Simulation summary

compound; space group; case; method; remark; result
dissociation of adsorbed (CH3)2NNH2 into adsorbed CH3N(CH2)NH2 and H on Mo(110) at an EtCp precoverage of 2.3 nm⁻²; -; slab cell with a surface area of 1.75 nm²; harmonic transition-state theory on RPBE//rev-vdW-DF2; "may be too fast, as any rise to the separated fragments isn't counted; the reactant is unbound in this method, so this means little"; "log10(k_1/s⁻¹), forward step, T = 200 °C -3.8; log10(k_1/s⁻¹), forward step, T = 300 °C -1.0; log10(k_1/s⁻¹), forward step, T = 400 °C 0.9"
reactant complex of the gas-phase oxidative addition Rh(C2H4)(acac) + CH3OH → RhH(C2H4)(CH3O)(acac); -; "singlet; acac: acetylacetonate"; ωB97M-V//ωB97X-D3(BJ); not checked against measurements; ΔH_298 with respect to the isolated reactants -102.5 kJ/mol
HZO; P21; interstitial Li atom, chemically ordered alloy; DFT-r2SCAN; this charge state isn't settled; closest lithium–oxygen distance, charge state -1 1.82 Å
monoclinic zirconia; P21/c; interstitial O, net magnetization 1 μB (q = -1), 0 μB (q = -2); HISS; one charge is never the lowest (negative U); "ΔQ (-1/-2) 3.52 amu^½ Å; maximum ionic displacement between the -1 and -2 charge states 0.35 Å"